Simulation summary

Task: estimate the r²SCAN shifted to the HSE06 gap result for BaAg2CuV2O8 in #2.
Answer: refractive index at 589 nm nearly normal to the ac plane 2.12, refractive index n at 17° from [100] (λ = 589 nm) 2.16 and principal refractive index at 589 nm (axis inclined 18° to c) 2.18

Task: estimate the r²SCAN result for Ti3RuTe6 in R-3.
Answer: ρλ along the worst axis 65.7 ×10⁻¹⁶ Ω m² and spin polarisation of the current 55 %

Task: estimate the r²SCAN result for TiNb2Sn in #131.
Answer: number of electrons in occupied 5p states per Sn atom 3.0 and occupied Sn 5p band center relative to the Fermi level -3.14 eV

Task: estimate the r²SCAN result for FeNi3Pd6 in #11.
Answer: ⟨q_Bader⟩(Fe) 0.77 e, ⟨q_Bader⟩(Ni) 0.29 e and ⟨q_Bader⟩(Pd) -0.28 e

Task: estimate the r²SCAN+rVV10 result for RbScSnBr6 in #149.
Answer: hull distance 43 meV per atom, cohesive energy per atom 3.51 eV atom⁻¹, ρ 3.68 g cm⁻³ and formation energy with SOC -1.568 eV atom⁻¹

Q: What does r²SCAN give for NbCoRu2 in #38?
A: The N_4d(EF) of Nb in states/(eV·Nb atom) is 0.96, the N_3d(EF) of Co in states/(eV·Co atom) is 0.94 and the N_4d(EF) of Ru in states/(eV·Ru atom) is 1.05.

Q: What does r²SCAN+U+rVV10 give for KSrVCl6 in #163?
A: The μ_V is 1.76 μB.

Task: estimate the r²SCAN result for LiPd2Tl in #139.
Answer: shear modulus 36.9 GPa, elastic modulus (E) 99.3 GPa, Poisson's coefficient ν 0.34, ρ 10.9 g cm⁻³, bulk modulus under hydrostatic loading 106 GPa and Ranganathan–Ostoja-Starzewski anisotropy index 0.98